rev-vdW-DF2 on r2SCAN+rVV10 geometries gives one He atom in amorphous GeO2 (remark: not checked against measurements; a learned potential made the glass) an incorporation energy at the lowest-energy site (relative to the isolated gas species, negative if bound, median of 5 supercells) of -0.05 eV.

r2SCAN+rVV10 gives one CO molecule in a-GeSe2 (remark: not checked against measurements; a learned potential made the glass; in some cells counted from a lower form of the glass) an incorporation energy at the lowest-energy site (relative to the isolated gas species, negative if bound, median of 5 supercells) of -0.27 eV and an incorporation energy with zero-point correction at the most stable site (from the free gas, negative if exothermic, median over 5 cells) of -0.25 eV.